First-principles data

At the PET-OMAD-S (machine-learned potential) level, CdHg4STe4 (space group Imm2) (remark: without LO-TO splitting) shows a highest phonon wavenumber at q = 0 (without LO–TO splitting) of 232 cm^-1.
At the HSE06 level, Ta5Rh (space group Cmmm) (remark: without LO-TO splitting) shows a highest phonon wavenumber at q = 0 (without LO–TO splitting) of 195 cm^-1.
At the SevenNet-l3i5+D3(BJ) (machine-learned potential) level, trigonal ScYAl2O6 (space group P-3m1, No. 164) (remark: without LO-TO splitting) shows a highest phonon wavenumber at q = 0 (without LO–TO splitting) of 769 cm^-1.
According to PET-MAD-S 1.6 (machine-learned potential), trigonal Nb2Au4Cd3 (space group P-3m1, No. 164) (remark: without LO-TO splitting) has a highest phonon wavenumber at q = 0 (without LO–TO splitting) of 154 cm^-1.
According to PBEsol, orthorhombic TiTaNi2Al4 (space group Pmm2, No. 25) (remark: without LO-TO splitting) has a highest phonon wavenumber at q = 0 (without LO–TO splitting) of 378 cm^-1.
According to PBEsol, Li7Nb12S24 (space group P-1) (remark: without LO-TO splitting) has a highest phonon wavenumber at q = 0 (without LO–TO splitting) of 415 cm^-1.
At the HSE06 level, cubic MgScRhPt (space group F-43m, No. 216) (remark: without LO-TO splitting) shows a highest phonon wavenumber at q = 0 (without LO–TO splitting) of 303 cm^-1.
At the PET-OMAD-S (machine-learned potential) level, tetragonal ZnInAlTe4 (space group I-4, No. 82) (remark: without LO-TO splitting) shows a highest phonon wavenumber at q = 0 (without LO–TO splitting) of 310 cm^-1.